Computed values

## Im-3m Nb(100) deposited on Fm-3m CaO(100)
r2SCAN+rVV10 results
remark: this method failed a lab check: work of separation
ideal work of separation: 2.30 J/m2

## Fm-3m CaF2(110) on R-3m CdCN2(11-20)
r2SCAN+rVV10 results
ideal work of separation: 0.539 J/m2
minimum interfacial distance: 2.32 Å
interface dipole potential: -0.910 eV

## Pm-3m KTaO3(110) deposited on P6_3/m Si3N4(10-10)
r2SCAN+rVV10 results
ideal work of separation: 1.45 J/m2
minimum interfacial distance: 1.66 Å
interface dipole potential: -1.67 eV

## Im-3m W(110) deposited on P6/mmm YbSi2(11-20)
r2SCAN+rVV10 results
ideal work of separation: 3.75 J/m2
minimum interfacial distance: 2.46 Å

## F-43m GaP(110) deposited on Fm-3m K2Se(110)
r2SCAN+rVV10 results
ideal work of separation: 0.652 J/m2
minimum interfacial distance: 2.47 Å
interface dipole potential: 2.52 eV

## Fm-3m TiN(100) deposited on Pm-3m BaZrO3(100), lattice match 2
r2SCAN+rVV10 results
remark: this method failed a lab check: work of separation
ideal work of separation: 0.912 J/m2

## F-43m GaSb(110) on Immm CsO(013), fit 3
r2SCAN+rVV10 results
ideal work of separation: 0.221 J/m2
minimum interfacial distance: 3.70 Å
interface dipole potential: 3.02 eV

## F-43m ZnS(100) deposited on R-3m CdCN2(01-12)
r2SCAN+rVV10 results
ideal work of separation: 0.702 J/m2
minimum interfacial distance: 2.08 Å
interface dipole potential: 0.819 eV

## Pm-3m KMgF3(100) deposited on F-43m BN(100)
r2SCAN+rVV10 results
ideal work of separation: 1.22 J/m2
minimum interfacial distance: 1.42 Å
interface dipole potential: -1.79 eV

## Fm-3m CaO(100) deposited on P2_1/m Zn3Mo2O9(10-2), lattice match 2
r2SCAN+rVV10 results
ideal work of separation: 0.859 J/m2
minimum interfacial distance: 1.97 Å
interface dipole potential: -1.72 eV

## P-3m1 MgBr2(0001) deposited on R3m MoS2(0001), lattice match 2
r2SCAN+rVV10 results
ideal work of separation: 0.227 J/m2
minimum interfacial distance: 3.50 Å
interface dipole potential: -0.0693 eV

## Pnma SrHfO3(001) deposited on R-3m Ba3Nb2O8(01-12)
r2SCAN+rVV10 results
ideal work of separation: 1.32 J/m2
minimum interfacial distance: 2.27 Å
interface dipole potential: 0.687 eV